DFT-r2SCAN predicts that GdBi2O4F (P4/mmm) has a site magnetic moment (max.) of 6.88 Bohr magnetons, a magnetization of 0.00 T and an energy gain of the FM state over the most stable alternative spin configuration of -1.1 meV per magnetic atom.
r2SCAN+U gives Mn5H2F8 (Pmn2_1) a site magnetic moment (max.) of 4.23 Bohr magnetons, a magnetization of 0.31 T and an energy gain of the FM state over the most stable alternative spin configuration of -30 meV per magnetic atom.
DFT-r2SCAN predicts that barium copper oxide (Ba3Cu5O10) (P-1) has a site magnetic moment (max.) of 0.50 Bohr magnetons, a magnetization of 0.00 T, a spin polarization ratio at the Fermi energy (absolute value) of 0.0 % and an energy gain of the FM state over the most stable alternative spin configuration of -5 meV per magnetic atom.
DFT-r2SCAN gives rubidium chromium oxide (RbCr3O8) (C2/m) a site magnetic moment (max.) of 2.22 Bohr magnetons, a magnetization of 0.00 T and an energy gain of the FM state over the most stable alternative spin configuration of -13 meV per magnetic atom.
DFT-r2SCAN predicts that FeCoB (Fmmm) has a site magnetic moment (max.) of 2.40 Bohr magnetons and a spin polarization ratio at the Fermi energy (absolute value) of 59 %.
DFT-r2SCAN gives gamma′-TaCo3 a site magnetic moment (max.) of 0.84 Bohr magnetons, a magnetization of 0.45 T, a spin polarization ratio at the Fermi energy (absolute value) of 92 % and an energy gain of the FM state over the most stable alternative spin configuration of 24.6 meV per magnetic atom.
r2SCAN+U predicts that copper cobalt oxide (Cu3CoO6) (R-3) has a site magnetic moment (max.) of 0.94 Bohr magnetons, a magnetization of 0.24 T and an energy gain of the FM state over the most stable alternative spin configuration of -25 meV per magnetic atom.
r2SCAN+rVV10 predicts that VMoO4F2 (P-1) has a site magnetic moment (max.) of 0.55 Bohr magnetons, a magnetization of 0.00 T and an energy gain of the FM state over the most stable alternative spin configuration of -32 meV per magnetic atom.